Calculated properties

Within r2SCAN+rVV10, P_Se–V_Se complex with both defects in the same Se plane of free-standing monolayer 2H-WSe₂ (remark: not checked against measurements) is found to have an E_bind for neutral defects (positive means attraction) of 0.11 eV.

The ligand transfer O* + PCl3 → O-PCl2* + Cl*, which hands Cl to a top Si atom (originally bonded to 4 O) on a-SiO₂ with 1.4 free OH/nm² (A = 1.45 nm² per surface cell) was studied in HSE06-D3(BJ)//r2SCAN+rVV10 (remark: not checked against measurements; one patch of a glass that a learned potential made; the site is in a strained three-membered ring; the surface is metastable, as it has a lower form), where its forward activation barrier starting from the adsorbed reactant equals 1.52 eV, its relative energy of the transition state, with the separated reactants as zero equals 0.96 eV, its backward reaction barrier equals 2.63 eV and its E_a,overall (largest rise from any state to a later one) equals 1.52 eV.

TaCl₅ adsorbate on a clean CoSi₂(111) substrate ending in a Si/Co/Si trilayer (non-dissociative adsorption, θ = 0.91 nm⁻²) was studied in rev-vdW-DF2 (remark: not checked against measurements; at best metastable, as a reacted form is lower in r2SCAN+rVV10), where its adsorption energy E_ads (negative = exothermic) equals -1.25 eV.

A Ga atom (bonded to 4 O; 3.72 Å from the defect) at an O vacancy holding two H (charge 0; as two H on metals; the missing O was bonded to 1 In, 1 Ga and 2 Zn; nearest metals Ga at 1.9 Å, Zn at 2.1 Å, Zn at 3.1 Å, In at 3.3 Å and In at 3.4 Å) in a-InGaZnO₄ (cooling rate 270 K/ps) was studied in r²SCAN (remark: not checked against measurements; a learned potential made the glass; includes a lasting rearrangement of the glass; with the core hole its sign may differ), where its initial-state Ga 1s core-level binding energy shift relative to the Ga average in the defect-free film equals 0.10 eV and its initial-state contribution to the Ga 1s binding energy shift, referenced to the same atom with no defect present equals 0.23 eV.

Within CCSD(T)//ωB97X-D3(BJ), the gas-phase ion-pair formation e⁻ + InCl(OEt) → In(OEt)⁺ + Cl⁻ + e⁻ (remark: not checked against measurements) is found to have a 0 K thermochemical threshold energy of 6.76 eV.

The reaction WOCl4 → WOCl3* + Cl* (with one of the surface's O pulled off it and onto the W in the product's settled form) on a-Al₂O₃ (7.2 OH/nm²) (slab cell with a surface area of 1.11 nm²) was studied in r2SCAN+rVV10 (remark: this method missed its lab check on barriers; a higher saddle may lie on the way; one patch of a glass that a learned potential made; other bonds change too; the slab has a lower form), where its transition-state level, with the zero of energy at the separated reactants equals -1.16 eV.

Cu substituting for Al at the Σ9 (221)[1-10] symmetric tilt grain boundary in CsCl-type RuAl (1.25 solute atoms per nm²) was studied in PBEsol + Landauer transport (remark: the same calculation in r2SCAN missed its lab check on pure metals' clean boundaries; may not be converged), where its additional specific resistance due to the solute equals 0.086 fΩ m², its RA product equals 0.905 fΩ m², its mean electron reflection probability equals 55.5 % and its ballistic Landauer conductance per unit area equals 0.6133 ×10¹⁵ S/m².

Within ωB97M-V//PBE0-D3(BJ), the gas-phase reaction VEt4 + H2O → VEt3(OH) + C2H6 (remark: not checked against measurements) is found to have a heat of reaction at 298 K (ΔH, negative if exothermic) of -157.1 kJ mol⁻¹, a reaction Gibbs free energy at 298 K and 1 bar of -159 kJ mol⁻¹, a reaction Gibbs free energy at 500 K and 1 bar of -161 kJ mol⁻¹ and a reaction Gibbs free energy at 700 K and 1 bar of -164 kJ mol⁻¹.

Within transition-state theory on HSE06-D3(BJ)//r2SCAN+rVV10, the reaction N-H* + Ru(EtCp)2 → N-Ru(EtCp)* + EtCpH (Ru(EtCp)2 = bis(ethylcyclopentadienyl)ruthenium) at a full inhibitor layer of 2,2,6,6-tetramethyl-3,5-heptanedione (enol) (bound by Hthd + NH2* → C11H19O2* + NH3; 1.7 per nm²), less one molecule per cell, on amorphous Si₃N₄ with surface densities of 4.3 NH₂ and 4.3 NH per nm² (1.16 nm² surface unit cell, gas-phase pressure of 10 Pa) (remark: not checked against measurements; crowded by its periodic images; its edge-sharing tetrahedra may be unusually reactive; one patch of a glass that a learned potential made; the reference layer relaxed to a lower form; the slab has a lower form; with estimated vibrations) is found to have an activation energy of the reaction from the adsorbed state, from the local Arrhenius slope at 250 °C of 2.58 eV, a log10 of the rate constant from the adsorbed state in s⁻¹ at 250 °C of -11.9 and a log10 of the forward rate per site in s⁻¹ at 250 °C, ignoring the reverse reaction of -16.8.

Within r2SCAN-D4//ωB97X-D3(BJ), gaseous Nb(OEt)2 (name: diethoxoniobium) (remark: the doublet is spin-contaminated, so the true gap may differ much) is found to have an E_el(doublet) − E_el(quartet) of 0.43 eV.

Within PBE0-D3(BJ)//ωB97X-D3(BJ), the addition reaction MoO₂Br₂ + HCl → MoO(OH)Br₂Cl in the gas phase (remark: not checked against measurements) is found to have a heat of reaction ΔH at 298 K of 1.8 kJ mol⁻¹.

The point defect Be_C in 4H-silicon carbide (at a cubic (k) C lattice site, total spin moment 2 μB in the 0 charge state and 1 μB in the -1 charge state) was studied in r²SCAN (remark: the same atoms are lower as another defect; the spin is unsure; from an extrapolated curve; such barriers missed their lab check, and real ones can be far lower), where its electron capture barrier E_b (classical, CCD, initial charge state q = 0) equals 0.51 eV and its classical h⁺ capture barrier (CCD curve crossing, q_initial = -1) equals 0.52 eV.

Within HISS, the point defect Ru_Ga in GaAs (gallium arsenide) (M_tot = 1 μ_B at q = 0, M_tot = 2 μ_B at q = -1) (remark: the spin is unsure; such barriers missed their lab check, and real ones can be far lower) is found to have a ΔE_b for e⁻ capture (Marcus), initial charge state 0 of 0.25 eV and a hole capture barrier from Marcus theory (initial charge state -1) of 1.03 eV.

An O atom (bonded to 1 In, 1 Ga and 1 Zn; to 1 In, 1 Ga and 2 Zn without the defect; 3.54 Å from the defect) at an O vacancy (charge 0; the missing O was bonded to 4 Zn; nearest metals Zn at 1.6 Å, Zn at 1.7 Å, Zn at 1.8 Å, Zn at 1.9 Å and Zn at 2.7 Å) in a-InGaZnO (In:Ga:Zn = 1:3:6) was studied in r²SCAN (remark: such values missed their lab check; a learned potential made the glass), where its NQCC C_Q for ¹⁷O equals 3.42 MHz and its η (EFG) equals 0.44.

the gas-phase electron-impact dissociative ionization Mo(C₂H₄) + e⁻ → Mo⁺ + C₂H₄ + 2e⁻ was studied in ωB97M-V//ωB97X-D3(BJ) (remark: not checked against measurements), where its 0 K thermochemical threshold energy equals 7.62 eV.

The point defect Ga_N in GaN (gallium nitride) (M_tot = 2 μ_B at q = +2, M_tot = 3 μ_B at q = +1) was studied in HSE06 + one-dimensional multiphonon theory (remark: the carrier changes its orbital on the way; from an extrapolated curve; such values missed their lab check badly, and real capture can be far faster), where its direct nonradiative multiphonon hole capture cross section at T = 300 K, initial charge state +1 equals 9.8e-21 cm², its direct nonradiative multiphonon hole capture cross section at T = 150 K, initial charge state +1 equals 1e-21 cm², its direct nonradiative multiphonon hole capture cross section at T = 450 K, initial charge state +1 equals 3.6e-20 cm², its C_p (300 K, direct multiphonon capture, defect charge q = +1 before capture) equals 9.8e-14 cm³/s and its E_a of the hole-capture cross-section σ_p(T) around 300 K (initial charge state q = +1) equals 0.08 eV.

Within rev-vdW-DF2, rhombohedral W₂N (ditungsten nitride) in R3̄m, No. 166 (remark: not checked against measurements) is found to have a Δ_fH at T = 298 K, harmonic, referenced to W(s) + N₂(g) at p(N₂) = 1 bar of -0.270 eV per atom.

cleavage of the SnH₂–CF₃ bond in gas-phase SnH₂(CF₃) was studied in ωB97M-V//ωB97X-D3(BJ) (remark: not checked against measurements), where its 0 K bond dissociation energy equals 1.72 eV.

Within HSE06 on r2SCAN+rVV10 geometries, Fe in place of Ti paired with a vacancy of O at the head-to-tail 90° domain wall on (101) in tetragonal PbTiO3 (charge +1, defect at (0.5, 0.5, 0.5) and (0.5, 0, 0.5) of the non-polar parent's cell, one defect per 89 Å² of wall) (remark: not checked against measurements; the periodic cell distorts the wall's potential step; uncorrected for its images' field, which can attract the wall) is found to have a defect–domain-wall binding energy (positive = attractive) of 0.383 eV and an absolute energy difference between the two domains of 0.020 eV.

Within r2SCAN-D4//ωB97X-D3(BJ), the gas-phase dissociation Ir(iPr-amd)(CO) → Ir(CO) + iPr-amd (iPr-amd: N,N'-diisopropylacetamidinato) (remark: not checked against measurements) is found to have a 0 K bond dissociation energy of 3.64 eV.

the reaction AlH3Cl* + RhCl2* → AlH2Cl* + RhHCl2* on Al/Rh-terminated RhAl(110) was studied in harmonic transition-state theory on r2SCAN+rVV10//rev-vdW-DF2 (remark: the same calculation in rev-vdW-DF2 missed its lab check on barriers; only an estimate, as no saddle converged; further bonds break past the saddle), where its log10 of the forward rate constant in s⁻¹ at 200 °C, per site at unit coverages equals 5.2, its log10 of the forward rate constant in s⁻¹ at 300 °C, per site at unit coverages equals 6.5, its log10 of the forward rate constant in s⁻¹ at 400 °C, per site at unit coverages equals 7.5 and its log10 of the reverse reaction rate per site in s⁻¹ at unit coverages and 300 °C equals 3.0.

S adatom on free-standing monolayer TiS₃ was studied in HSE06, where its favoured charge state q for E_F in the middle of the gap equals 0.00 e, its highest stable charge state equals 1 e and its lowest stable charge state equals 0.00 e.

Within r²SCAN, the P63mc phase of GaN incorporating 1.2×10²¹ Be atoms per cm³ in place of 2.78% of its Ga atoms (non-SOC calculation, ordered array of neutral impurities, host at its undoped r2SCAN lattice constants) (remark: the same calculation in HSE06 missed its lab check) is found to have a calculated energy gap change due to doping, between the band edges of host character of 0.012 eV.

Al_Ga defect in a free-standing GaS monolayer was studied in rev-vdW-DF2, where its favoured charge state q for E_F in the middle of the gap equals 0.00 e.